First-principles data

At the r²SCAN and r²SCAN+rVV10 level, zincblende ZnTe (remark: signs depend on the cell's orientation) shows an electro-optical coefficient r41 of -3.59 pm/V. According to r²SCAN, Y2WO6 in P2_12_12_1 has a distance to the convex hull of 16 meV/atom, an atomisation energy per atom of 7.00 eV/atom, a mass density of 6.50 g/cm3 and a formation energy with SOC of -3.299 eV/atom. In the lab, Y2WO6 (P2/c) shows a formation enthalpy of -2929 kJ/mol. In the lab, Y2WO6 (P21/m) shows a density of 6630 kg/m³. At the r²SCAN+rVV10 and r²SCAN level, MgInGaSe4 in I-4 shows an average LO phonon energy of 28 meV. At the r²SCAN level, CaSO4 in P6222 shows a low-frequency dielectric constant of 6. Experiment gives CaSO4 (Cmcm) a static permittivity of 5.6. At the r²SCAN+U and HSE06 level, SrFe2O4 in P2_1/c shows a frequency of the strongest IR mode of 584 cm⁻¹, an intensity of the strongest infrared line of 596 km/mol, a total infrared intensity of 4502 km/mol and a highest LO frequency of the IR-active modes of 787 cm⁻¹. At the HSE level, BaPt(BO3)2 in R-3 shows an electronic contribution to the dielectric constant of 3.75, a refr. index of 1.94, a double refraction of 0.251, a reflectance R (hν < E_g) of 0.102 and an electronic polarizability α_e of 14.3 Å³ per formula unit. At the HSE06 with spin–orbit coupling level, holes in La2Sn2O7 in Fd-3m shows a thermoelectric power at 600 K and a carrier density of 1e+18 cm⁻³ of 762 μV K⁻¹, a thermoelectric power at 600 K and a carrier density of 1e+19 cm⁻³ of 564 μV K⁻¹, a thermoelectric power at 600 K and a carrier density of 1e+20 cm⁻³ of 367 μV K⁻¹ and a thermoelectric power at 600 K and a carrier density of 1e+21 cm⁻³ of 175 μV K⁻¹. According to r²SCAN+rVV10, ordered Mg0.5Zn0.5Te in Pmn2_1 has a phonon cutoff frequency of 286 cm⁻¹, a maximum longitudinal phonon frequency at the Gamma point of 286 cm⁻¹, an arithmetic mean of the phonon frequencies of 144 cm⁻¹, an equivalent Debye temperature for the first phonon frequency moment of 277 K, a largest phonon DOS gap of 51 cm⁻¹ and a vibrational zero-point energy of 26.8 meV/atom.